Simulation summary

Within r²SCAN ΔSCF, a hydroxyl's O at interstitial H (charge -1; with two electrons trapped on metals) in low-density non-crystalline InGaZnO₄ (mass density 4.75 g/cm³) (remark: a learned potential made the glass; without the cell's charged background, about 0.2 eV higher per unit of positive charge; some sites may ionize in a larger cell; some sites include a lasting rearrangement of the glass; most sites are probably less stable than at charge +1) is found to have an O 1s core-level binding energy shift relative to the O average in the defect-free film, averaged over the 6 sites bonded to 1 In and 1 Zn of 0.57 eV and an O 1s core-level binding energy shift relative to the O average in the defect-free film, averaged over the 3 sites bonded to 1 In and 2 Zn of 1.62 eV.